First-principles data

With DFT (r2SCAN), we obtain for N4 Pt1 Ti6 in Cmcm, orthorhombic an absorptive part of the interband relative permittivity at 3 eV of 10 and an absorptive part of the interband relative permittivity at 5 eV of 8.8.
With DFT (r2SCAN), we obtain for BaCa2IrO5 in Immm a density of 6.50 g/cm^3.
Calculations on tunisite (NaCa2Al4(CO3)4(OH)8Cl) with r2SCAN with spin–orbit coupling yield an energy separation of the spin-split valence bands of 0.00 meV, a spin-splitting parameter α of the valence band of 0.00 eV Å, a spin splitting of the conduction band of 0.00 meV and a coefficient α of the linear-in-k spin splitting in the conduction band of 0.00 eV Å.
Calculations on C4H18N2O9P2Zn in P-1 with r2SCAN+rVV10 yield a linear pressure coefficient of E_g of 134 meV/GPa, a computed change in band gap per unit volumetric strain of -3.73 eV, a computed change in the smallest direct energy gap per unit volumetric strain of -3.83 eV and a bulk modulus of 28.0 GPa.
With DFT (r2SCAN), we obtain for Am4S7 in P-42m a Drude plasma energy ħΩ_p of 3.04 eV, a Fermi velocity v_F (rms) of 3.21 ×10⁵ m/s, a ρλ of 29.2 ×10⁻¹⁶ Ω m², a minimum plasma frequency of 0.99 eV, a largest principal value of ω_p of 3.66 eV and a resistivity–mean free path product along the best axis of 23.0 ×10⁻¹⁶ Ω m².
With r2SCAN+U, we obtain for Al1 Cu2 Fe1 O4 in P-3m1, trigonal a total magnetic moment per atom of 0.00 μB per atom.
Calculations on Br2 Cs2 F4 Sn1 in I4/mmm, tetragonal with r2SCAN+rVV10 yield a zz component of the Br electric-field-gradient tensor in its principal axis system of 33.3 ×10²¹ V/m², a η of the EFG at Br of 0.00, a size of the Br NMR quadrupolar coupling C_Q of 249 MHz, a highest ν_NQR(Br) of 124 MHz, a zz component of the F electric-field-gradient tensor in its principal axis system of 10.4 ×10²¹ V/m² and a η of the EFG at F of 0.12.
With r2SCAN+U, we obtain for Co1 Cr1 O6 W1 in P42nm, tetragonal a shear modulus of 118 GPa, an elastic modulus of 302 GPa, a Poisson coefficient of 0.27, a density of 7.18 g/cm^3, a bulk modulus of 221 GPa and an A_U of 1.7.
With r2SCAN shifted to the HSE06 gap, we obtain for MgAs4 in P41212 a computed blueshift of the absorption onset from the bandgap of 0.16 eV, a threshold energy for direct absorption of 10 per micrometer of 2.09 eV, an α at 589 nm (direct transitions only) of 10 per μm and a theoretical maximum power conversion efficiency of a 0.5 μm thick solar cell from direct absorption of 28.1 %.
With r2SCAN+rVV10, we obtain for Cd1 Cl6 Tl1 Tm1 in P-31c, trigonal a m_e* (∥ ab) of 0.60 mₑ and an electron m* (∥ c) of 1.5 mₑ.
Calculations on Li1 Pu1 Se3 Sr1 in P21/m, monoclinic with r2SCAN+rVV10 yield a b-axis hole effective mass of 0.25 mₑ and an a-axis hole mass m_h,a of 0.98 mₑ.
With r2SCAN+rVV10, we obtain for BiSb4S8 in F-43m an atomic volume of 28.0 Å³/atom.
With DFT (r2SCAN), we obtain for Hg2 Ir1 Na2 O6 in C2/m, monoclinic a spacing between the uppermost valence band and the next one of like spin of 0.00 eV.
With DFT (r2SCAN), we obtain for Ca3 Cu2 Si4 Zn2 in Immm, orthorhombic a zz component of the Cu electric-field-gradient tensor in its principal axis system of -0.37 ×10²¹ V/m², a η of the EFG at Cu of 0.13, a size of the Cu NMR quadrupolar coupling C_Q of 1.99 MHz, a highest ν_NQR(Cu) of 0.997 MHz, a zz component of the Zn electric-field-gradient tensor in its principal axis system of 9.15 ×10²¹ V/m² and a η of the EFG at Zn of 0.10.
Calculations on C18H26CuN4O4S2 in P-1, triclinic with r2SCAN+rVV10 yield an average Bader charge of N of -1.31 e, an average Bader charge of H of 0.10 e, an average Bader charge of Cu of 1.13 e, an average Bader charge of C of 0.04 e, an average Bader charge of O of -1.40 e and an average Bader charge of S of 3.25 e.
With DFT (r2SCAN), we obtain for SrCaNi2In4 in Amm2 an electron occupation of the 3d subshell per nickel atom of 9.0, a barycentre of the filled part of the Ni 3d band referenced to the Fermi energy of -1.51 eV, an electron occupation of the 5s subshell per indium atom of 1.3, a barycentre of the filled part of the In 5s band referenced to the Fermi energy of -5.67 eV, an electron occupation of the 5p subshell per indium atom of 2.5 and a barycentre of the filled part of the In 5p band referenced to the Fermi energy of -2.62 eV.